Calculated properties

| formula | space group | case | theory | result |
|---|---|---|---|---|
| NaSi6 | Cmcm | - | r2SCAN | states at the Fermi level 0.26 per eV per atom |
| Ag5AuF6 | C2/m, No. 12 | - | r2SCAN | electrons per atom (filled shells, Ag 4d) 9.9; band centre from the valence band top (filled shells, Ag 4d) -1.83 eV; electrons per atom (filled shells, Au 5d) 9.4; band centre from the valence band top (filled shells, Au 5d) -2.86 eV; electrons per atom (filled shells, F 2p) 5.7; band centre from the valence band top (filled shells, F 2p) -4.30 eV |
| Cu6MgO8 | Fm-3m, No. 225 | - | HSE06 | calculated band gap 0.00 eV |
| HfRh2Zn | Fm-3m, No. 225 | - | r2SCAN | elastic constant (C11) 289 GPa; elastic constant (C12) 157 GPa; elastic constant (C44) 96.8 GPa |
| CaSc2Rh3 | P4/mmm, No. 123 | - | r2SCAN | interband ε2 (3 eV) 5.9; interband ε2 (5 eV) 11 |
| K4Na2Si6O15 | C2/c, No. 15 | - | r2SCAN | hole mass (along c) 19 m_e |
| RuIrGaAl | Pmmm | 193Ir Mössbauer spectrum | r2SCAN | isomer shift against Ir metal (Ir) -0.64 mm/s |
| SrScF5 | Immm, No. 71 | - | r2SCAN | bulk modulus 68 GPa |